bare Ru(0001), reaction C7H5O* + H2 → benzaldehyde + H* at a full inhibitor layer of benzaldehyde (bound by benzaldehyde → C7H5O* + ½ H2; 2.5 per nm²), 1.57 nm² cell; rev-vdW-DF2//r2SCAN+rVV10 (remark: r2SCAN+rVV10 missed its lab check on layers' densities and losses; includes a rearrangement of the surface); activation barrier (from the adsorbed state) 0.08 eV
amorphous SiO2 with 4.1 F per nm², reaction F* + MoOCl4 → MoOFCl4* (bound by one of its O in the place of that F), 1.45 nm² cell; optB88-vdW//r2SCAN+rVV10 (remark: r2SCAN+rVV10 missed its lab check on barriers; one patch of a glass that a learned potential made; the slab has a lower form); activation barrier (from the adsorbed state) 1.48 eV; transition-state energy (relative to the separated reactants) 0.62 eV
Si(100)-(2×1):Cl with one Cl per dimer atom, reaction MoCl5 → MoCl4(Cl)* + Cl* (in which the surface's Si-Cl bond parts, with what it took from the surface in brackets), lateral cell area: 1.18 nm²; optB88-vdW//r2SCAN+rVV10 (remark: r2SCAN+rVV10 missed its lab check on barriers); activation barrier (from the adsorbed state) 0.72 eV; transition-state energy (relative to the separated reactants) 0.21 eV
amorphous Al2O3 with 7.2 OH per nm², reaction O-H* + Ru(acac)2(CO)2 → O-Ru(acac)(CO)2* + Hacac (Ru(acac)2(CO)2 = bis(acetylacetonato)dicarbonylruthenium), 2.22 nm² cell; r2SCAN+rVV10 (remark: this method missed its lab check on barriers; one patch of a glass that a learned potential made; the slab has a lower form); activation barrier (from the adsorbed state) 1.73 eV; transition-state energy (relative to the separated reactants) 0.25 eV